When the reaction pyridine → C5H5N* (in which the surface's Si-Si bond parts) on H/Si(100)-(2×1) at one H per dimer atom (1.18 nm² periodic slab model) is calculated with r2SCAN+rVV10, the C–Si separation at the saddle point for the bond that forms is 3.11 Å, the N–Si separation at the saddle point for the bond that forms is 1.87 Å, the interatomic Si–Si distance at the TS for a bond that breaks is 3.46 Å, the lower limit on the imaginary-mode wavenumber at the TS is 79 cm^-1 and the zero-point energy correction to the transition-state energy relative to the separated reactants is 0.03 eV.